DFT results

- Si(110) with adsorbed H covering the rest of the surface, band of the bend of SiH bonded to three Si (2 modes per cell) at the reacting site after the step GeH4(g) → GeH3* + H* (at two bonded surface atoms (bare Si and bare Si)), computational cell 1.3 nm² in area: rev-vdW-DF2 (remark: not checked against measurements; the product may have lower forms) out-of-plane IR intensity per cell 1.4 km/mol
- pre-reactive complex for gas-phase ligand exchange between IrF6 and BCl3 to form IrClF5 and BCl2F, quartet PES: ωB97M-V//ωB97X-D3(BJ) (remark: not checked against measurements; strong spin-orbit coupling is left out) 298 K enthalpy referenced to the isolated reactants 9.2 kJ mol⁻¹
- Ir [Fm-3m], Ir vacancy at the 1/2⟨110⟩ edge dislocation, Burgers vector 1/2⟨110⟩, line along ⟨112⟩, glide plane (111), one defect per 9.4 Å of line: r2SCAN on PBEsol geometries (remark: this method missed its lab check in other metals) binding energy to the dislocation (positive = attractive) 0.95 eV
- one added water molecule (whole or as two hydroxyls) in amorphous InGaZnO4 (cooled at 270 K/ps), at a site beside a void where it rests at charge 0 as two hydroxyls, with O bonded to Ga at 1.99 Å, Zn at 2.02 Å, Zn at 2.03 Å, and O bonded to Ga at 2.03 Å, In at 2.26 Å, In at 2.46 Å: r2SCAN (remark: a learned potential made the glass; not checked against measurements, and a related check on crystals missed; one site in one model) E(2 OH) − E(intact molecule) -0.84 eV
- gaseous Mo(iPrCp)2, name: bis(isopropylcyclopentadienyl)molybdenum: PBE0-D3(BJ)//ωB97X-D3(BJ) (remark: not checked against measurements) adiabatic electron affinity 0.53 eV, VDE (anion) 0.64 eV
- aqueous ligand substitution [NbO(OH)3(H2O)2] + HF → [NbOF(OH)2(H2O)2] + H2O: ωB97M-V/C-PCM//B3LYP-D4 with no outer waters (remark: not checked against measurements, and ωB97M-V/SMD's mean absolute error on binding constants is 8.1 log units) log_10 K (25 °C) 9.9
- the reaction Ru(acac)2(CO)2* → Ru(acac)2(CO)* + CO* on Ru(0001) precovered with 5.7 NH per nm², 1.59 nm² cell, acac: acetylacetonate: harmonic transition-state theory on rev-vdW-DF2 (remark: this method missed its lab check on clean surfaces' barriers; any barrier to entering the layer is left out; may be too fast, as any rise to the separated fragments isn't counted) log₁₀ of the reaction probability per gas-surface collision at 300 °C, without blocking by the layer 0.0
- Ti segregant at the Σ11 (113)[1-10] STGB in fcc Cu, solute concentration at the boundary of 1 atom/0.85 nm²: RPBE (remark: only its sign in r2SCAN was checked against measurements) Rice-Wang change in work of separation per solute atom, solute left in its as-cleaved position (negative if embrittling) 0.76 eV
- Cl at the Σ11(332)[1-10] STGB in bcc Mo, interstitially segregated, 1.07 solute atoms per square nanometre: r2SCAN smallest distance between an chlorine atom and any molybdenum atom 2.29 Å, chlorine solute charge by Bader partitioning -0.94 e, normal expansion relative to the clean grain boundary 0.11 Å
- CH3CNHCH3 adsorbed on Ni-terminated δ-Ni2Si(100) (axes b < a < c): rev-vdW-DF2 net adsorbate charge (Bader partitioning of the electron density) 0.11 e, work function change upon adsorption at one adsorbate per 1.05 nm² -1.30 eV, highest adsorbate normal-mode frequency (harmonic approximation) 3347 1/cm
- interstitial H in amorphous In-Ga-Zn oxide (In:Ga:Zn = 2:3:1), mean over sites: HISS (remark: a learned potential made the glass; not checked against measurements; some of its traps are shallow in r2SCAN, and may ionise in a larger cell) energy of a hydroxyl with two nearby trapped electrons relative to the hydride in charge state -1 -0.22 eV
- near-interface N dangling bond back-bonded to three Ga atoms in SiO2/GaN(1-100), distance from interface 2 into the GaN: 0.9 Å: r2SCAN (remark: one site in one model; shallow levels aren't counted) stable defect charge at EF − EV = 0, with EV that of GaN 0.00 e, lowest-energy charge state with the Fermi level at the GaN CBM -1 e